Calculated properties

LAK on r²SCAN geometries gives a metal with a share of the trapped electrons at interstitial H (charge -1; with two electrons trapped on metals) in amorphous oxide of In and Ga in the atomic ratio 1:1 (remark: such values missed their lab check, which had only other elements; a learned potential made the glass; some sites may ionize in a larger cell; some sites aren't minima in HSE06; most sites include a lasting rearrangement of the glass; most sites are probably less stable than at charge +1) a site-averaged magnitude of C_Q for ¹¹⁵In coordinated to 5 O (11 sites) of 276 MHz. LAK on r²SCAN geometries predicts that the nearest metal to an H on metal at an O vacancy holding two H (charge +2) in amorphous oxide of In and Zn in the atomic ratio 1:1 (remark: such values missed their lab check, which had only other elements; a learned potential made the glass; some sites include a lasting rearrangement of the glass) has an unsigned ¹¹⁵In QCC (C_Q), avg. of 4 In sites of 155 MHz, a min. absolute ¹¹⁵In QCC (C_Q, 4 In sites) of 104 MHz, a ¹¹⁵In nuclear quadrupole coupling constant C_Q (absolute value, maximum over 4 indium sites) of 192 MHz and a 1σ scatter of absolute ¹¹⁵In C_Q values over 4 sites occupied by In of 44 MHz. r2SCAN predicts that a metal with a share of the trapped electrons at interstitial H (charge -1; with two electrons trapped on metals) in amorphous In-Ga-Zn oxide (In:Ga:Zn = 4:1:1) (remark: such values missed their lab check, which had only other elements; a learned potential made the glass; some sites may ionize in a larger cell; some sites aren't minima in HSE06; most sites include a lasting rearrangement of the glass; most sites are probably less stable than at charge +1) has an unsigned ¹¹⁵In QCC (C_Q), avg. of 46 In sites of 260 MHz, a min. absolute ¹¹⁵In QCC (C_Q, 46 In sites) of 64 MHz, a ¹¹⁵In nuclear quadrupole coupling constant C_Q (absolute value, maximum over 46 indium sites) of 436 MHz, a 1σ scatter of absolute ¹¹⁵In C_Q values over 46 sites occupied by In of 77 MHz, a site-averaged magnitude of C_Q for ¹¹⁵In coordinated to 3 O (13 sites) of 304 MHz and a site-averaged magnitude of C_Q for ¹¹⁵In coordinated to 4 O (23 sites) of 249 MHz. r2SCAN predicts that a metal with a share of the trapped electrons at an O vacancy (charge 0) in a-InGaZnO (In:Ga:Zn = 5:1:6) (remark: such values missed their lab check, which had only other elements; a learned potential made the glass; some sites may ionize in a larger cell; some sites include a lasting rearrangement of the glass) has a site-averaged magnitude of C_Q for ¹¹⁵In coordinated to 5 O (3 sites) of 203 MHz. HSE06 on r²SCAN geometries predicts that the nearest metal to an H on metal at interstitial H (charge -1) in amorphous phase of InGaZnO$_4$ (3 K/ps quench) (remark: such values missed their lab check, which had only other elements; a learned potential made the glass; most sites include a lasting rearrangement of the glass; most sites probably have a lower form) has an unsigned ¹¹⁵In QCC (C_Q), avg. of 8 In sites of 307 MHz, a min. absolute ¹¹⁵In QCC (C_Q, 8 In sites) of 107 MHz, a ¹¹⁵In nuclear quadrupole coupling constant C_Q (absolute value, maximum over 8 indium sites) of 491 MHz, a 1σ scatter of absolute ¹¹⁵In C_Q values over 8 sites occupied by In of 133 MHz, a mean ¹¹⁵In abs(C_Q), 3 sites bonded to 4 O and 1 H of 288 MHz and a mean ¹¹⁵In abs(C_Q), 4 sites bonded to 5 O and 1 H of 277 MHz. HSE06 on r²SCAN geometries gives the nearest metal to an H on metal at interstitial H (charge -1) in amorphous oxide of In and Zn in the atomic ratio 5:1 (remark: such values missed their lab check, which had only other elements; a learned potential made the glass; some sites aren't minima in HSE06; some sites include a lasting rearrangement of the glass; most sites probably have a lower form) an unsigned ¹¹⁵In QCC (C_Q), avg. of 25 In sites of 245 MHz, a min. absolute ¹¹⁵In QCC (C_Q, 25 In sites) of 82 MHz, a ¹¹⁵In nuclear quadrupole coupling constant C_Q (absolute value, maximum over 25 indium sites) of 502 MHz, a 1σ scatter of absolute ¹¹⁵In C_Q values over 25 sites occupied by In of 95 MHz, a mean ¹¹⁵In abs(C_Q), 6 sites bonded to 4 O and 1 H of 234 MHz and a mean ¹¹⁵In abs(C_Q), 18 sites bonded to 5 O and 1 H of 235 MHz. HSE06 on r²SCAN geometries predicts that the nearest metal to an H on metal at an O vacancy holding one H (charge -1; with two electrons trapped on metals) in a-InGaZnO (In:Ga:Zn = 2:1:2) (remark: such values missed their lab check, which had only other elements; a learned potential made the glass; most sites may ionize in a larger cell; some sites aren't minima in HSE06; some sites include a lasting rearrangement of the glass; most sites are probably less stable than at charge +1) has an unsigned ¹¹⁵In QCC (C_Q), avg. of 10 In sites of 287 MHz, a min. absolute ¹¹⁵In QCC (C_Q, 10 In sites) of 164 MHz, a ¹¹⁵In nuclear quadrupole coupling constant C_Q (absolute value, maximum over 10 indium sites) of 523 MHz, a 1σ scatter of absolute ¹¹⁵In C_Q values over 10 sites occupied by In of 116 MHz, a mean ¹¹⁵In abs(C_Q), 3 sites bonded to 4 O and 1 H of 333 MHz and a mean ¹¹⁵In abs(C_Q), 7 sites bonded to 5 O and 1 H of 267 MHz. LAK on r²SCAN geometries gives the nearest metal to an H on metal at interstitial H (charge -1) in a-InGaZnO (In:Ga:Zn = 2:1:1) (remark: such values missed their lab check, which had only other elements; a learned potential made the glass; some sites aren't minima in HSE06; some sites include a lasting rearrangement of the glass; most sites probably have a lower form) an unsigned ¹¹⁵In QCC (C_Q), avg. of 14 In sites of 237 MHz, a min. absolute ¹¹⁵In QCC (C_Q, 14 In sites) of 124 MHz, a ¹¹⁵In nuclear quadrupole coupling constant C_Q (absolute value, maximum over 14 indium sites) of 396 MHz, a 1σ scatter of absolute ¹¹⁵In C_Q values over 14 sites occupied by In of 82 MHz and a mean ¹¹⁵In abs(C_Q), 10 sites bonded to 5 O and 1 H of 237 MHz.